Calculated properties

r²SCAN run on Zr₃Co (#63) finished: shear modulus = 39 GPa, Young's modulus E = 105 GPa
HSE06 + spin-orbit coupling run on MgS0.5Te0.5/MgS0.5Se0.5 on InP(001) finished: conduction band offset of MgS₀.₅Se₀.₅ with respect to MgS₀.₅Te₀.₅ = -0.228 eV, valence band offset of MgS₀.₅Te₀.₅ with respect to MgS₀.₅Se₀.₅ = 1.30 eV, theoretical energy gap of MgS₀.₅Te₀.₅ = 2.71 eV, theoretical energy gap of MgS₀.₅Se₀.₅ = 3.79 eV
r2SCAN+rVV10 run on cubic Rh (100) deposited on orthorhombic ZrSi (010) finished: work of separation (WoS) = 6.32 J/m^2, smallest cross-interface atomic separation = 2.41 angstrom, Φ(Rh) − Φ(ZrSi) = 0.598 eV
the RPA on formation and cohesion (on r2SCAN's orbitals) run on D019 trititanium aluminide (remark: from hcp Ti) finished: RPA energy of formation ΔE_f = -0.28 eV atom⁻¹ [measured: formation enthalpy -101.2 kJ/mol (from fcc Al and alpha-Ti)]
r2SCAN with HSE06 band edges run on CoSi deposited on Si (111) finished: E_c − E_F at the interface = 0.517 eV, E_F − E_v at the interface = 0.602 eV [measured: CoSi on Si: Schottky barrier for electrons 0.68 eV (n-type, approximate value), Schottky barrier for holes 0.38 eV (p-type)]
HSE06 + spin-orbit coupling run on In0.3125Ga0.6875Sb/In0.6875Ga0.3125Sb on In0.25Al0.75Sb(001) finished: conduction band offset of In₀.₆₈₇₅Ga₀.₃₁₂₅Sb with respect to In₀.₃₁₂₅Ga₀.₆₈₇₅Sb = -0.0129 eV, valence band offset of In₀.₃₁₂₅Ga₀.₆₈₇₅Sb with respect to In₀.₆₈₇₅Ga₀.₃₁₂₅Sb = -0.0910 eV, theoretical energy gap of In₀.₃₁₂₅Ga₀.₆₈₇₅Sb = 0.255 eV
r2SCAN+rVV10 with HSE06 band edges run on orthorhombic Ca₂SnO₄ (101)/tetragonal SnO₂ (100) heterostructure, coincidence cell 2 finished: valence band offset of Ca₂SnO₄ with respect to SnO₂ = 0.764 eV, conduction band offset of Ca₂SnO₄ with respect to SnO₂ = 2.39 eV
r2SCAN+rVV10 run on NaTaO₃ (010) covered by Fe (110) finished: interface spacing = 2.10 angstrom
r2SCAN+rVV10 with HSE06 band edges run on orthorhombic Bi₂Al₄O₉ (100)/monoclinic TiS₃ (101̄) heterostructure finished: valence band offset of Bi₂Al₄O₉ with respect to TiS₃ = -0.266 eV, conduction band offset of Bi₂Al₄O₉ with respect to TiS₃ = 2.51 eV
r2SCAN+rVV10 run on polar orthorhombic hafnia-type HfO₂ (210) covered by Pd (111) finished: interface spacing = 1.91 angstrom
r2SCAN+rVV10 run on tetragonal CuAl₂ (211) deposited on cubic LaN (100) finished: smallest cross-interface atomic separation = 1.86 angstrom, interface dipole Δ = 1.91 eV
r2SCAN+rVV10 run on orthorhombic CaBr₂ (010) deposited on hexagonal MoSe₂ (0001) finished: work of separation (WoS) = 0.153 J/m^2, smallest cross-interface atomic separation = 3.50 angstrom, interface dipole Δ = 0.112 eV
r2SCAN+rVV10 run on WSeTe on PtSe2 finished: interface binding energy = 16.4 meV/Å², interlayer separation = 3.68 angstrom, interface dipole Δ = -0.220 eV
r2SCAN+rVV10 run on cubic VIr₃ (110) deposited on cubic HfN (100) finished: work of separation (WoS) = 3.78 J/m^2, smallest cross-interface atomic separation = 2.16 angstrom, Φ(VIr₃) − Φ(HfN) = 2.63 eV
r2SCAN+rVV10 with HSE06 band edges run on Fm-3m Ir(100) on I4/mmm Sr2TiO4(001) (remark: this method failed a lab check: a barrier's change between two metals on one substrate) finished: E_c − E_F at the interface = 0.405 eV, E_F − E_v at the interface = 3.13 eV
r²SCAN run on Eu on Ga2AsSb(001) finished: interface energy = -3.41 J/m^2
r2SCAN+rVV10 run on orthorhombic Ca₃GeO (001) deposited on cubic Mg₂Si (110) finished: work of separation (WoS) = 1.19 J/m^2, smallest cross-interface atomic separation = 2.95 angstrom, interface dipole Δ = -1.54 eV
r2SCAN+rVV10 run on hexagonal Ru (0001) deposited on rhombohedral SbI₃ (0001) finished: smallest cross-interface atomic separation = 2.66 angstrom, interface dipole Δ = 0.421 eV
r2SCAN+rVV10 run on tetragonal ZnP₂ (001) deposited on cubic BaS (100) finished: work of separation (WoS) = 0.476 J/m^2, smallest cross-interface atomic separation = 2.39 angstrom, interface dipole Δ = 1.36 eV
r2SCAN+rVV10 with HSE06 band edges run on cubic MgS (100)/orthorhombic Rb₂PtS₂ (001) heterostructure finished: valence band offset of MgS with respect to Rb₂PtS₂ = -3.07 eV, conduction band offset of MgS with respect to Rb₂PtS₂ = -1.64 eV
r2SCAN+rVV10 with HSE06 band edges run on cubic Na₂S (111)/cubic Ge (110) heterostructure, coincidence cell 2 finished: valence band offset of Na₂S with respect to Ge = -0.963 eV, conduction band offset of Na₂S with respect to Ge = 1.95 eV
r²SCAN run on ordered Ta₀.₅Nb₀.₅ (#65) finished: shear modulus = 48 GPa, Young's modulus E = 132 GPa
dielectric-dependent PBE0 run on GaN/amorphous Ho₀.₇Si₀.₃O₁.₆₅ interface (remark: a learned potential made the glass; 4f levels left out) finished: theoretical energy gap of the insulator = 6.36 eV
r2SCAN+rVV10 with HSE06 band edges run on hexagonal Hf₃Al₃C₅ (0001)/hexagonal CdS (101̄0) interface (remark: this method failed a lab check: a barrier's change between two metals on one substrate) finished: E_c − E_F at the interface = 0.0654 eV, E_F − E_v at the interface = 2.13 eV
r2SCAN+rVV10 run on hexagonal NiSb (101̄1) deposited on tetragonal BaNb₄O₆ (001) finished: work of separation (WoS) = 1.47 J/m^2, smallest cross-interface atomic separation = 1.89 angstrom, Φ(NiSb) − Φ(BaNb₄O₆) = 1.26 eV
r2SCAN+rVV10 run on cubic ZrW₂ (110) deposited on tetragonal CdZnTe₂ (100) [zincblende (110)] finished: smallest cross-interface atomic separation = 2.59 angstrom, interface dipole Δ = -0.944 eV
r2SCAN+rVV10 run on cubic TiN (100) deposited on tetragonal CdSnAs₂ (100) (remark: this method failed a lab check: work of separation) finished: work of separation (WoS) = 0.682 J/m^2
HSE06 with r2SCAN's spin-orbit shift run on Mo0.25W0.75S2 on MoTe2 finished: theoretical energy gap of MoTe₂ = 1.37 eV, theoretical energy gap of Mo₀.₂₅W₀.₇₅S₂ = 2.05 eV
HSE06 + spin-orbit coupling run on Al0.75Ga0.25N/Al0.8125Ga0.1875N on GaN(0001) finished: conduction band offset of Al₀.₈₁₂₅Ga₀.₁₈₇₅N with respect to Al₀.₇₅Ga₀.₂₅N = 0.100 eV, theoretical energy gap of Al₀.₇₅Ga₀.₂₅N = 4.54 eV, theoretical energy gap of Al₀.₈₁₂₅Ga₀.₁₈₇₅N = 4.67 eV
HSE06 + spin-orbit coupling run on InAs/InP0.625Sb0.375 on InAs(110) finished: conduction band offset of InP₀.₆₂₅Sb₀.₃₇₅ with respect to InAs = 0.444 eV, valence band offset of InAs with respect to InP₀.₆₂₅Sb₀.₃₇₅ = -0.198 eV, theoretical energy gap of InAs = 0.300 eV, theoretical energy gap of InP₀.₆₂₅Sb₀.₃₇₅ = 0.546 eV
r2SCAN+rVV10 run on cubic Ag (111) deposited on orthorhombic BiNbO₄ (010) (remark: this method failed a lab check: work of separation) finished: work of separation (WoS) = 0.446 J/m^2
r2SCAN+rVV10 run on rhombohedral PtCoO₂ (011̄2) deposited on SiC (110) [F4̄3m] finished: smallest cross-interface atomic separation = 1.72 angstrom, interface dipole Δ = -0.0574 eV